When an O atom (bonded to 2 In, 1 Ga and 1 Zn; 3.76 Å from the defect) at an O vacancy holding one H (charge +1; as H on metal; the missing O was bonded to 1 In, 1 Ga and 2 Zn; nearest metals Ga at 1.9 Å, Zn at 2.1 Å, Zn at 2.5 Å, In at 2.6 Å and Ga at 3.5 Å) in a-InGaZnO4 cooled at a rate of 3 × 10¹² K/s is calculated with r2SCAN (remark: such values missed their lab check; a learned potential made the glass), the ¹⁷O quadrupolar coupling constant C_Q is -3.22 MHz and the η_Q is 0.81. When an O atom (bonded to 2 In and 2 Ga; 2.84 Å from the defect) at an O vacancy holding one H (charge +1; as H on metal; the missing O was bonded to 3 In; nearest metals In at 2.1 Å, In at 2.1 Å, In at 2.1 Å, Ga at 3.5 Å and In at 3.8 Å) in non-crystalline In–Ga–Zn oxide with [In]:[Ga]:[Zn] = 3:1:1 is calculated with HSE06 on r2SCAN geometries (remark: such values missed their lab check; a learned potential made the glass), the ¹⁷O quadrupolar coupling constant C_Q is 4.38 MHz. When an O atom (bonded to 2 In and 1 Ga at 1.80 to 2.16 Å) in non-crystalline In–Ga–Zn oxide with [In]:[Ga]:[Zn] = 2:1:1 (quenched structure 5, no defects) is calculated with r2SCAN (remark: such values missed their lab check; a learned potential made the glass), the ¹⁷O quadrupolar coupling constant C_Q is -3.57 MHz and the η_Q is 0.86. We ran HSE06 on r2SCAN geometries on an O atom (bonded to 3 In; 1.74 Å from the defect) at interstitial H (charge +1; as a hydroxyl; nearest metals Zn at 2.4 Å, In at 2.5 Å, In at 2.8 Å, In at 3.0 Å and In at 3.1 Å) in non-crystalline In–Ga–Zn oxide with [In]:[Ga]:[Zn] = 5:1:3 (remark: such values missed their lab check; a learned potential made the glass) and found that its ¹⁷O quadrupolar coupling constant C_Q is -3.54 MHz. When an O atom (bonded to 3 Ga; 3.73 Å from the defect) at interstitial H (charge -1; as a hydroxyl; nearest metals Ga at 2.4 Å, Ga at 2.5 Å, Ga at 2.5 Å, Ga at 2.6 Å and Ga at 2.7 Å) in amorphous Ga2O3 (a-Ga2O3) is calculated with HSE06 on r2SCAN geometries (remark: such values missed their lab check; a learned potential made the glass; metals trap two of the electrons, and in HSE06 such forms are almost never as stable as charge +1; includes a lasting rearrangement of the glass), the ¹⁷O quadrupolar coupling constant C_Q is 5.26 MHz. When an O atom (bonded to 3 Zn; 2.81 Å from the defect) at an O vacancy holding two H (charge 0; as two H on metals; the missing O was bonded to 1 In, 1 Ga and 1 Zn; nearest metals Ga at 2.2 Å, Zn at 2.2 Å, In at 2.3 Å, Zn at 3.3 Å and Zn at 3.5 Å) in amorphous In-Ga-Zn oxide (In:Ga:Zn = 1:3:6) is calculated with LAK on r2SCAN geometries (remark: such values missed their lab check; a learned potential made the glass), the ¹⁷O quadrupolar coupling constant C_Q is 4.21 MHz. We ran r2SCAN on an O atom (bonded to 3 In; to 3 In and 1 Zn without the defect; 3.98 Å from the defect) at interstitial H (charge -1; as a hydroxyl; nearest metals Zn at 2.5 Å, In at 2.7 Å, Zn at 2.7 Å, In at 3.0 Å and Ga at 3.1 Å) in non-crystalline In–Ga–Zn oxide with [In]:[Ga]:[Zn] = 2:2:1 (remark: such values missed their lab check; a learned potential made the glass; metals trap two of the electrons, and in HSE06 such forms are almost never as stable as charge +1) and found that its ¹⁷O quadrupolar coupling constant C_Q is 4.39 MHz and its η_Q is 0.17. When an O atom (bonded to 1 Ga and 2 Zn; 3.90 Å from the defect) at interstitial H (charge -1; as a hydroxyl; nearest metals Ga at 2.4 Å, Zn at 2.4 Å, Zn at 2.7 Å, Zn at 3.1 Å and Zn at 3.2 Å) in Ga-Zn-O in the amorphous phase (Ga:Zn at. ratio 1:1) is calculated with LAK on r2SCAN geometries (remark: such values missed their lab check; a learned potential made the glass; metals trap two of the electrons, and in HSE06 such forms are almost never as stable as charge +1; includes a lasting rearrangement of the glass), the ¹⁷O quadrupolar coupling constant C_Q is 4.17 MHz.